First-principles data

Formula; Space group; Method; Bulk modulus [GPa]
Ac-Cu compound AcCu3; Pnma; r²SCAN+rVV10; 81
barium zinc sulfide (BaZnS2); Pnma; r2SCAN; 53
NaPt2Al4; R-3m; PBEsol; 45
copper magnesium titanium oxide (Cu2MgTiO4); C2/c; r2SCAN; 147
NbGa2Al; I4/mmm; r2SCAN; 136
Sc5SbTe5; C2/m; r²SCAN+rVV10; 58
Th4O7; Fd-3m; r²SCAN+rVV10; 185
tricopper phosphide; I-43d; r2SCAN; 126